Calculated properties

[r2SCAN+rVV10] MoReS4 (P-6m2), at 1 GPa: electronic density of states near the Fermi level (within about 0.2 eV) = 0.523 states/eV per atom
[LDA] PdPt3SiGe3 (Pm): electronic density of states near the Fermi level (within about 0.2 eV) = 0.272 states/eV per atom